First-principles data

Compound	Space group	Case	Functional	Remark	Result
trigonal ordered ZrTa₀.₅Nb₀.₅Te₄	P3̄m1	-	HSE06+D3(BJ)	-	DOS within ~0.4 eV of EF 0.388 states/eV per atom
NbGeAs	P4/nmm	-	r2SCAN meta-GGA	-	DOS within ~0.4 eV of EF 0.258 states/eV per atom
monoclinic Mn₃Zn₂Ga₂	C2/m	neutral He in an interstitial position (Heᵢ), calculated in a cell of 28 atoms	DFT (PBEsol)	-	DOS within ~0.4 eV of EF 0.650 states/eV per atom; spin polarization P close to the Fermi level -21.44 %; total magnetization of the cell 31.33 Bohr magnetons
cubic BaFeO₃	-	-	WC	-	DOS within ~0.4 eV of EF 0.256 states/eV per atom; spin polarization P close to the Fermi level -20.03 %; highest spin magnetic moment among all atomic sites 2.919 Bohr magnetons
hexagonal Hf₃Ti₂Sb₃	P6₃/mcm	neutral Sb on the Ti site (SbTi), calculated in a cell of 32 atoms	DFT (PBEsol)	-	DOS within ~0.4 eV of EF 0.796 states/eV per atom
cubic CaYAgIn	F4̄3m	-	DFT (PBEsol)	-	DOS within ~0.4 eV of EF 0.554 states/eV per atom
Sr3CaAl8	P3m1	Ga substituting for Al (site 1 of 4), 1 in 24	DFT (PBEsol)	-	DOS within ~0.4 eV of EF 0.492 states/eV per atom
Ba4Sc3O10	I4/mmm	neutral Ba vacancy (9-fold site), 34-atom cell	DFT (PBEsol)	-	DOS within ~0.4 eV of EF 1.070 states/eV per atom
cubic Pt₃Bi₂Se₂	I2₁3	substitutional Te on the Se site (TeSe), 1 out of 8	HSE06 hybrid DFT	-	DOS within ~0.4 eV of EF 0.203 states/eV per atom
tetragonal MnSe	P4/nmm	substitutional Cl on the Se site (ClSe), 1 out of 16	rVV10	doubtful: it relaxed to a cell whose proportions differ from the given one's by over 8%	DOS within ~0.4 eV of EF 0.615 states/eV per atom; total magnetization of the cell 0.000 Bohr magnetons; highest spin magnetic moment among all atomic sites 3.689 Bohr magnetons
trigonal TiTa₃V₈	P3m1	neutral vacant Ta site (Va_Ta) (next to 4 Ta and 12 V), calculated in a cell of 36 atoms	HSE06 hybrid DFT	-	DOS within ~0.4 eV of EF 0.829 states/eV per atom
tetragonal Nb₃Au₂	I4/mmm	substitutional Ir on the Au site (IrAu), 25% Ir doping	DFT (PBEsol)	-	DOS within ~0.4 eV of EF 0.748 states/eV per atom
monoclinic Sr₂Rh₂Ga₃	C2/m	-	SG4	-	DOS within ~0.4 eV of EF 0.463 states/eV per atom
cubic Fe₁₂CoGe₃	Pm3̄m	substitutional As on the Ge site (AsGe), 1 out of 6	r2SCAN meta-GGA	doubtful: the cells may differ in a second way, such as a distortion that only some of them made, so their differences needn't come from the stated change	DOS within ~0.4 eV of EF 0.666 states/eV per atom; spin polarization P close to the Fermi level -47.94 %; total magnetization of the cell 66.06 Bohr magnetons; highest spin magnetic moment among all atomic sites 2.918 Bohr magnetons
orthorhombic Os₃O₆Br₅Cl	Fmm2	-	r2SCAN+D3(BJ)	doubtful: the average over energy may be far from the value at the Fermi level itself, and can even change the other way	DOS within ~0.4 eV of EF 0.668 states/eV per atom
tetragonal YRuPdSi₂	I4̄m2	neutral Y on the Ru site (YRu), calculated in a cell of 25 atoms	TM	-	DOS within ~0.4 eV of EF 0.374 states/eV per atom